DFT results

Ta2VN3 (P-6m2, hexagonal) | DFT-PBEsol | formation energy per atom -1.2 eV per atom
ordered Sc0.8Al0.2N (Immm, orthorhombic) | DFT (r2SCAN) | calculated E_gap 0.6 eV